Crystal, Space group, Theory, Result
ilmenite-type calcium tin oxide, -, "r2SCAN with independent particles and HSE06's gap, at 589 nm", "birefringence at 589 nm, if that lies below the direct gap 0.040; refractive index at 589 nm, if that lies below the direct gap 1.87"
monoclinic SnLa4Te3, "P2/c, no. 13", r2SCAN meta-GGA, phonon-limited resistivity at 300 K along the best direction in r2SCAN 29.22 μΩ cm; ratio of the highest to the lowest resistivity by direction in r2SCAN 1.13; phonon-limited resistivity at 77 K by Ziman's formula in r2SCAN 6.27 μΩ cm; rise of the phonon-limited resistivity with temperature at 300 K in r2SCAN 0.346 % per K; Drude lifetime of the electrons at 300 K 13.1 fs; plasma energy in r2SCAN 3.45 eV